DFT results

Task: estimate the r²SCAN+rVV10 result for RbMgSnTe3 (P21/m, No. 11).
Answer: nearest neighbours (Mg–Te) 2.77 Å, nearest neighbours (Sn–Te) 2.91 Å and nearest neighbours (Rb–Te) 3.70 Å